{"compound": "F_i at the NiSi2(111)/3C-SiC(111) CSL interface (both surfaces Si-terminated)", "system": "one solute per 1.13 nm² of interface, lattice-matched at 9:13 surface cells with a 13.9° twist, mismatch strain of 2.9% and 2.9% taken up by SiC", "method": "r2SCAN meta-GGA", "remark": "not checked against measurements; an idealized interface, with no sites tried inside the SiC; the conductor would break within itself first; includes a transfer of charge that parted faces wouldn't have", "E_seg,FS (interstitial site in bulk NiSi2, solute on the SiC fracture surface, negative if favourable) [eV]": -5.37}